With DFT-PBEsol, we obtain for CdInAsS in No. 160 a bulk modulus K of 57 GPa.
Calculations on In2SiGeO7 in No. 4 with DFT-PBEsol yield an average electron effective mass of 0.29 m_0.